Calculated properties

Calculations on a shorted capacitor of tetragonal (P4mm) KNbO3 (001) between Rh(001) electrodes (16 cation planes thick, ending in NbO2 below and KO above, fcc Rh strained to fit the film, abrupt single-domain model, polarized toward the top interface, at the interface that the polarization points away from) with r²SCAN+rVV10 (remark: not checked against measurements) yield an areal density of contacts between oxygen in the film and rhodium in the electrode of 12.7 per nm², a minimum O(film)–Rh(electrode) interatomic distance d<sub>min</sub> of 2.07 Å, a ⟨d⟩ of O(film)–Rh(electrode) contacts of 2.08 Å, an areal density of contacts between niobium in the film and rhodium in the electrode of 25.4 per nm², a minimum Nb(film)–Rh(electrode) interatomic distance d<sub>min</sub> of 2.91 Å and a ⟨d⟩ of Nb(film)–Rh(electrode) contacts of 2.91 Å.